DFT results

wurtzite AlN with Ca on 8.33% of the cation sites and Ta on 4.17% of the cation sites, stress-free, one quasi-random Al42Ca4Ta2N48 cell by DFT (LDA) → static permittivity perpendicular to c (at fixed strain) 8.88, static permittivity along c (at fixed strain) 10.73
clean Si(001)-2×1, with its top layer of Sb, neutral C atom on Si's site, 2.36 nm² cell by HSE06-D3(BJ)//r2SCAN+rVV10 (remark: r2SCAN+rVV10 missed its lab check) → segregation energy from the ninth atomic layer to the third atomic layer (between the dimer rows) (negative if favourable) 0.29 eV, segregation energy from the ninth atomic layer to the third atomic layer (under a dimer row) (negative if favourable) -0.72 eV, segregation energy from the ninth atomic layer to the fourth atomic layer (between the dimer rows) (negative if favourable) 0.18 eV, segregation energy from the ninth atomic layer to the fourth atomic layer (under a dimer row) (negative if favourable) -0.47 eV, segregation energy from the ninth atomic layer to the sixth atomic layer (negative if favourable) -0.04 eV
gas-phase reaction MoOF → MoO + F by RPBE//PBE0-D3(BJ) → reaction enthalpy at 298 K 579.4 kJ/mol
Pt-site Cr in free-standing 1T-PtSe2 single layer by r2SCAN+rVV10 (remark: not checked against measurements) → formation energy when neutral (from bcc Cr and fcc Pt) -0.16 eV
pristine W(110), 3-hexyne adsorbed, 1.13 nm² of surface per supercell by transition-state theory on optB88-vdW//r2SCAN+rVV10 (remark: not checked against measurements) → Arrhenius activation energy of molecular desorption (250 °C) 4.28 eV, log10 of the rate constant of molecular desorption in s⁻¹ (150 °C) -31.9, log10 of the rate constant of molecular desorption in s⁻¹ (250 °C) -22.2, log10 of the rate constant of molecular desorption in s⁻¹ (350 °C) -15.6, log10 of the rate constant of molecular desorption in s⁻¹ (450 °C) -10.8
4H-SiC, diffusion of the S_Si-V_Si complex, path: the lowest for long-range travel within one plane, charge -2 by DFT-r2SCAN (remark: not checked against measurements) → migration barrier 4.54 eV
hydroxylated monoclinic HfO2(-111), with 2.3 terminal OH and 2.3 bridging OH per nm², N atom (bonded to 3 C, and to Hf of the surface) of intact adsorbed NMe3, coverage 0.76 per nm² by HSE06 ΔSCF on r2SCAN+rVV10 geometries (remark: not checked against measurements) → core-level N 1s binding-energy shift (relative to N bonded to 3 C in gaseous NMe3) 0.10 eV
amorphous InGaZnO4 with a low mass density of 4.75 g cm⁻³, O atom (bonded to 3 In and 1 Zn; 4.00 Å from the defect) at an O vacancy holding one H (charge +1; as H on metal; the missing O was bonded to 2 In and 1 Ga; nearest metals Ga at 1.7 Å, In at 2.0 Å, In at 2.4 Å, Ga at 3.3 Å and Zn at 3.8 Å) by HSE06 on r2SCAN geometries (remark: such values missed their lab check; a learned potential made the glass) → quadrupole coupling C_Q of ¹⁷O 0.67 MHz